[transition-state theory on rev-vdW-DF2//r2SCAN+rVV10] bare Ru(0001), reaction Hf(MeCp)2Me2 → Hf(MeCp)Me2* + MeCp* (Hf(MeCp)2Me2 = dimethylbis(methylcyclopentadienyl)hafnium) at a full inhibitor layer of aniline (bound by aniline → C6H6N* + ½ H2; 1.9 per nm²), 1.57 nm² cell, gas at 10 Pa (remark: not checked against measurements; from a constrained structure, not a true saddle; other bonds change too; the product can fall back, so it assumes a further step that takes 1 s; with estimated vibrations): log10 of the net rate per site in s⁻¹, ignoring competing reactions (150 °C) = -15.3, log10 of the net rate per site in s⁻¹, ignoring competing reactions (250 °C) = -15.2, log10 of the net rate per site in s⁻¹, ignoring competing reactions (350 °C) = -15.1